GGA-PBEsol run on monoclinic CuAl2Se3Br [Cm, No. 8], at the lattice parameters of CuAl2Se3I (remark: doubtful) finished: mean clamped-ion dielectric constant = 6.205, zero-frequency electronic refractive index (directional average) = 2.491
LDA run on trigonal cesium yttrium mercury bromide CsYHgBr6 [P312, No. 149], at p = 1 GPa finished: mean clamped-ion dielectric constant = 3.653, zero-frequency electronic refractive index (directional average) = 1.911, optical anisotropy Δn (n_e − n_o) = -0.167